Calculated properties

Task: estimate the Stillinger-Weber (force field) result for rhombohedral S3 Se2 Zn5 (R3m) (at 2 gigapascals).
Answer: cell volume per atom 21 A^3/atom

Q: What does PBE give for CoNiSi4 (I41/amd) (remark: doubtful: it includes the strain energy of another functional's geometry)?
A: The ΔEf is -0.4 eV per atom.

Task: estimate the LDA result for tetragonal Ga2 N1 Ni2 (P4/mmm) (fixed Ni₂Fe₂N cell).
Answer: net magnetic moment μ 0.0 Bohr magnetons per atom

Q: What does optB88-vdW give for cubic Ru1 Ti1 (Pm-3m) (fixed HfRu cell)?
A: The D(E) averaged from about 0.2 eV below to about 0.2 eV above EF is 0.303 states/eV per atom, the mean Fermi velocity ⟨vF⟩ is 5.757 10⁵ m/s, the Voigt–Reuss–Hill shear modulus is 63.53 GPa, the Hill-averaged Young's modulus is 158.2 GPa, the c11 is 241.2 GPa and the c12 is 34.51 GPa.

Task: estimate the LDA result for monoclinic Ge3 Se2 Sn1 Te2 (Pm) (-1% (001) biaxial strain).
Answer: cell volume per atom 25 A^3/atom

Q: What does PW91 give for Te-I?
A: The lowest zone-centre optic mode frequency (negative when imaginary) is 79.54 cm⁻¹.

Q: What does GLLB-SC give for O3-NaCoO₂ (R-3m)?
A: The calculated direct gap Eg,dir is 2.562 eV.

Task: estimate the rev-vdW-DF2 result for 2H-WTe₂ (-3% (0001) biaxial strain).
Answer: energy relative to the unstrained structure 24.42 meV atom⁻¹ and ⟨σ∥⟩ (tension positive) -5.114 GPa

Task: estimate the PBEsol result for trigonal Mo1 N2 Nb1 (P-3m1) (+2% (11-20) biaxial strain).
Answer: unit-cell edge length a 2.901 angstrom, cell parameter along the c axis 5.829 angstrom, theoretical density 8.627 g/cm^3, average nearest-neighbor distance 2.197 angstrom, minimum first-shell coordination distance d_min of Mo 2.187 angstrom and d_max from Mo to its first coordination shell 2.194 angstrom

Q: What does rSCAN give for hexagonal As1 Cs1 I2 Sr2 (P-6m2)?
A: The cell volume per atom is 41 A^3/atom.

Task: estimate the PBE result for monoclinic Ge2 Si2 Ti1 Zr1 (P2).
Answer: D(E) averaged from about 0.4 eV below to about 0.4 eV above EF 0.377 states/eV per atom

Q: What does r2SCAN give for a free-standing 2D crystal of Hf1 S2?
A: The ionisation energy is 6.7 eV.

Task: estimate the PBE+U result for rhombohedral Co2 Cr1 O6 Re1 (R3).
Answer: net magnetic moment μ 0.1 Bohr magnetons per atom

Q: What does PBE+U give for GdFe4C (P6/mmm)?
A: The max. atomic spin moment ms is 7.070 μB.

Task: estimate the r2SCAN result for CsCl-type LiPd (Pm-3m).
Answer: D(E) averaged from about 0.2 eV below to about 0.2 eV above EF 0.287 states/eV per atom and mean Fermi velocity ⟨vF⟩ 8.609 10⁵ m/s

Q: What does PBE+D3(BJ) give for NbSnS2Se2 (P2/m) (-2.4% biaxial strain in the (100) plane, other dimensions held)?
A: The average nearest-neighbor distance is 2.521 angstrom, the minimum first-shell coordination distance d_min of Sn is 2.579 angstrom and the d_max from Sn to its first coordination shell is 2.712 angstrom.

Task: estimate the PBEsol result for rock-salt AgCl (Fm-3m) (relaxed from P21/m) (remark: doubtful: it includes the strain energy of another functional's geometry).
Answer: relative energy (rocksalt phase = 0) -0.02 meV atom⁻¹

Q: What does HSE06@PBE give for cubic Mg3 O4 Zn1 (Pm-3m) (at 10 gigapascals)?
A: The calculated direct gap Eg,dir is 5.710 eV.

Task: estimate the PET-MAD-S 1.6 (machine-learned potential) result for hexagonal N1 Ta2 (P6₃/mmc).
Answer: cell volume per atom 13 A^3/atom

Task: estimate the PBE0@PBE result for trigonal Mo1 S1 Se3 W1 (P3m1).
Answer: calculated E_gap 1.8 eV

Q: What does HSEsol give for a free-standing 2D crystal of Br1 I1 Ni1 (ε_biax = +1% in plane)?
A: The calculated E_gap is 2.3 eV.

Task: estimate the BLYP result for wurtzite AlP.
Answer: Debye temperature from elastic wave velocities 554.2 K
When AlP (F-43m) is measured, the Debye temperature is 687 K (300 K).

Task: estimate the r2SCAN result for rhombohedral Li2 Nb1 O6 Ta1 (R3).
Answer: static k value 37

Q: What does PBE give for Sr2TiRuO6 (P4/mbm)?
A: The unit-cell edge length a is 5.550 angstrom, the cell parameter along the c axis is 7.978 angstrom, the theoretical density is 5.678 g/cm^3, the average nearest-neighbor distance is 2.102 angstrom, the minimum first-shell coordination distance d_min of Ru is 1.995 angstrom and the d_max from Ru to its first coordination shell is 2.021 angstrom.

Task: estimate the MACE-MPA-0 (machine-learned potential) result for monoclinic Co1 Ge4 Ni2 Ru1 (Pm).
Answer: lowest zone-centre optic mode frequency (negative when imaginary) 70.72 cm⁻¹

Q: What does LDA give for a free-standing 2D crystal of Sb1 Sc1 Se1 Te2 (uniaxially strained by +0.5% along a shortest lattice vector) (remark: doubtful: the k-points may have missed a band edge, or a crossing of bands)?
A: The calculated E_gap is 0.7 eV.

Task: estimate the revPBE result for orthorhombic Hg1 S1 Se1 Zn1 (Pmm2) (-1.5% (001) biaxial strain).
Answer: energy relative to the unstrained structure 2.177 meV atom⁻¹ and ⟨σ∥⟩ (tension positive) -0.871 GPa

Task: estimate the PBE+D3(BJ) result for trigonal Ga1 In3 S1 Se3 (P3m1) (-3% (0001) biaxial strain).
Answer: cell volume per atom 26 A^3/atom

Q: What does SCAN give for tetragonal Cd1 Mn1 O2 (P4/mmm) (remark: not the ground state; doubtful: it includes the strain energy of another functional's geometry)?
A: The ΔEf is -1.5 eV per atom.

Task: estimate the PBE result for TiTaNb2Co4 (Amm2) (-0.8% uniaxial strain along [001]).
Answer: D(E) averaged from about 0.2 eV below to about 0.2 eV above EF 0.900 states/eV per atom

Q: What does PBE give for NaAu2 (Fd-3m) (-1.5% biaxial strain in the (001) plane)?
A: The lowest zone-centre optic mode frequency (negative when imaginary) is 54.10 cm⁻¹.

Q: What does r2SCAN give for a free-standing 2D crystal of Br1 Cl1 N2 Zr2 (remark: doubtful)?
A: The ionisation energy is 6.9 eV.